Calculated properties

r2SCAN meta-GGA predicts that the beta-MnB (110) surface has a surface formation energy of 2.82 J/m².
r2SCAN+rVV10 predicts that the (212) surface of Mg29Ga2Te32 (P-42m) (remark: may be polar) has a surface formation energy of 0.56 J/m².
r2SCAN meta-GGA gives the (40-41) surface of Cd3Hf5O13 (R-3) a surface formation energy of 0.90 J/m².
r2SCAN meta-GGA predicts that the TiO$_{2}$ (110) surface (I4/mmm) has a surface formation energy of 0.51 J/m². Experiment gives TiO2 (rutile, P42/mnm) a mean surface energy of 2.2 J/m² (anhydrous surface).
r2SCAN meta-GGA gives the (110) surface of AgTaO3 (Pnma) (remark: perhaps lowered by a distortion) a surface formation energy of 1.00 J/m².
r2SCAN meta-GGA gives the BeZnSn$_{2}$As$_{4}$ (102) surface (I$\bar{4}$) a surface formation energy of 0.78 J/m².
r2SCAN+rVV10 gives the CdS$_{2}$ (001) surface (P2$_{1}$/c) a surface formation energy of 0.57 J/m².
r2SCAN meta-GGA gives the Li$_{2}$SrSiO$_{4}$ (10$\bar{1}$2) surface (P3$_{1}$21) a surface formation energy of 1.08 J/m².
r2SCAN meta-GGA predicts that the SrLa$_{5}$Al$_{8}$Th$_{2}$O$_{24}$ (211) surface (P$\bar{4}$m2) has a surface formation energy of 1.49 J/m².
r2SCAN+U gives the Li$_{2}$MnHfO$_{4}$ (111) surface (P4$_{1}$22) a surface formation energy of 1.06 J/m².
r2SCAN meta-GGA predicts that the TiTa$_{2}$O$_{3}$ (001) surface (P4/mmm) has a surface formation energy of 1.98 J/m².
r2SCAN meta-GGA gives the (001) surface of SmPd2Pb (Pmma) a surface formation energy of 0.56 J/m².
r2SCAN+rVV10 gives the (11-20) surface of Mg2SnI6 (R3m) a surface formation energy of 0.26 J/m².
DFT (PBEsol) gives the (331) surface of MgNiIrIn (F-43m) (no spin) a surface formation energy of 1.54 J/m².
r2SCAN meta-GGA predicts that the (001) surface of W4BeB4 (C2/m) has a surface formation energy of 2.86 J/m².
r2SCAN meta-GGA predicts that the ZrRuPo (110) surface (F$\bar{4}$3m) has a surface formation energy of 1.22 J/m².
r2SCAN+rVV10 gives the (001) surface of GeS2 (P42/nmc) a surface formation energy of 0.15 J/m².
r2SCAN meta-GGA predicts that the Hf$_{2}$Ta$_{4}$Rh$_{7}$Sb$_{7}$ (10$\bar{1}$) surface (P1) (remark: may be polar) has a surface formation energy of 1.77 J/m².
r2SCAN meta-GGA predicts that the NiIr$_{3}$Pt$_{3}$Au$_{3}$ (0001) surface (R$\bar{3}$m) has a surface formation energy of 1.00 J/m².
r2SCAN meta-GGA predicts that the Ir$_{6}$BeZnGa$_{4}$ (103) surface (P4mm) has a surface formation energy of 2.03 J/m².
r2SCAN meta-GGA gives the Ba$_{3}$Ta$_{6}$Si$_{4}$O$_{26}$ (0001) surface (P$\bar{6}$2m) a surface formation energy of 1.17 J/m².
r2SCAN meta-GGA predicts that the Cr (110) surface (Im$\bar{3}$m) has a surface formation energy of 2.79 J/m². Experiment gives Cr (bcc, Im-3m) a mean surface energy of 2.2 J/m².
r2SCAN meta-GGA predicts that the Y$_{2}$CuAl$_{3}$ (11$\bar{2}$2) surface (P6$_{3}$/mmc) has a surface formation energy of 1.33 J/m².
r2SCAN meta-GGA predicts that the (101) surface of BaCuGa (Pnma) has a surface formation energy of 0.44 J/m².